Calculated properties

BaZrWN$_4$ (space group P2$_1$, no. 4) was studied in r2SCAN, where its theoretical density equals 6.68 g/cm³, its E$_{compound}$ − E$_{competing}$ phases equals 38 meV per atom and its cohesive energy equals 6.13 eV per atom. Within r2SCAN, Mn$_2$CuHg (space group Fm$\bar{3}$m, no. 225) is found to have a theoretical density of 9.87 g/cm³, an E$_{compound}$ − E$_{competing}$ phases of 147 meV per atom, a cohesive energy of 2.65 eV per atom and a total DOS at the Fermi energy of 0.54 per eV per atom. Within r2SCAN, CaAl2F8 (space group C2/m) is found to have a theoretical density of 3.02 g/cm³, an E$_{compound}$ − E$_{competing}$ phases of 28 meV per atom and a cohesive energy of 5.43 eV per atom. K3NiPt5 (space group P-3m1) was studied in r2SCAN, where its theoretical density equals 11.18 g/cm³, its E$_{compound}$ − E$_{competing}$ phases equals 101 meV per atom, its cohesive energy equals 4.13 eV per atom and its total DOS at the Fermi energy equals 0.30 per eV per atom. Within r2SCAN, Li$_2$BiIO$_5$ (space group P$\bar{1}$, no. 2) is found to have a theoretical density of 5.89 g/cm³, an E$_{compound}$ − E$_{competing}$ phases of 101 meV per atom and a cohesive energy of 3.56 eV per atom. Ti$_2$SnO$_4$ (space group Cmmm, no. 65) was studied in r²SCAN+U+rVV10, where its theoretical density equals 5.08 g/cm³, its E$_{compound}$ − E$_{competing}$ phases equals 47 meV per atom and its total DOS at the Fermi energy equals 0.10 per eV per atom. Within r²SCAN+rVV10, half-Heusler LiMgBi is found to have a theoretical density of 5.18 g/cm³, an E$_{compound}$ − E$_{competing}$ phases of -78 meV per atom and a cohesive energy of 2.52 eV per atom. ZrB$_8$ (space group R$\bar{3}$m, no. 166) was studied in r2SCAN, where its theoretical density equals 4.03 g/cm³, its E$_{compound}$ − E$_{competing}$ phases equals 166 meV per atom, its cohesive energy equals 6.32 eV per atom and its total DOS at the Fermi energy equals 0.20 per eV per atom. Y2TaS5 (space group P-3) was studied in r²SCAN+rVV10, where its theoretical density equals 4.65 g/cm³, its E$_{compound}$ − E$_{competing}$ phases equals 76 meV per atom, its cohesive energy equals 5.95 eV per atom and its total DOS at the Fermi energy equals 0.43 per eV per atom. Within r²SCAN+U, BaNiInO4 (space group P-1) is found to have a theoretical density of 6.55 g/cm³ and an E$_{compound}$ − E$_{competing}$ phases of 60 meV per atom. Within r²SCAN+rVV10, Cu$_5$AlO$_3$S (space group P4mm, no. 99) is found to have a theoretical density of 6.16 g/cm³, an E$_{compound}$ − E$_{competing}$ phases of 344 meV per atom, a cohesive energy of 4.44 eV per atom and a total DOS at the Fermi energy of 0.17 per eV per atom. Nb$_{12}$Mn$_3$Ru (space group Pm$\bar{3}$m, no. 221) was studied in r2SCAN, where its theoretical density equals 8.60 g/cm³, its E$_{compound}$ − E$_{competing}$ phases equals 71 meV per atom, its cohesive energy equals 5.84 eV per atom and its total DOS at the Fermi energy equals 0.81 per eV per atom.